First-principles data

a 4-layer stack of GaSe in AbbA CaaC AccA CbbC stacking, sites lettered from the bottom, anions in capitals; HSE06 on r²SCAN+rVV10 geometries (remark: not checked against measurements); fraction of the CBM state localized on layer 1 from the bottom: 19 %; fraction of the CBM state localized on layer 2 from the bottom: 31 %; fraction of the CBM state localized on layer 3 from the bottom: 31 %; fraction of the CBM state localized on layer 4 from the bottom: 19 %